DFT results

When V4FeGaC2 (P-6m2) is calculated with r2SCAN, the V–C nearest-neighbor distance is 2.01 Å, the V–Fe nearest-neighbor distance is 2.62 Å and the V–Ga nearest-neighbor distance is 2.68 Å.
We ran r2SCAN on Cu1 Ir3 Rh4 (C2/m) and found that its Rh 4d electron count per atom (filled states) is 8.2, its band center ε_4d − E_F of occupied Rh states is -3.17 eV, its Ir 5d electron count per atom (filled states) is 7.8, its band center ε_5d − E_F of occupied Ir states is -3.70 eV, its Cu 3d electron count per atom (filled states) is 9.7 and its band center ε_3d − E_F of occupied Cu states is -2.75 eV.
We ran r2SCAN on Au3 Ga2 Rb1 (Pnma) and found that its bulk modulus B is 67 GPa.
When La6 Ni1 Sb2 (P6̄2m) is calculated with r²SCAN+rVV10, the enthalpy of formation is -0.76 eV atom⁻¹.